{"compound": "Sc2Ti6N", "space_group": "Fm-3m", "method": "HSE06", "density of states N(E) averaged over approximately EF ± 0.2 eV [states/eV per atom]": 0.880}
{"compound": "Cu3Pd3In2SnSb", "space_group": "Pm", "method": "BEEF-vdW", "density of states N(E) averaged over approximately EF ± 0.2 eV [states/eV per atom]": 0.294}
{"compound": "Mg2Hg2S3Se", "space_group": "R3m", "method": "PBEsol", "electron effective mass [mₑ]": 0.07}
{"compound": "Mn3Pt", "space_group": "P-4m2", "method": "WC", "net magnetization [μB per atom]": 0.0}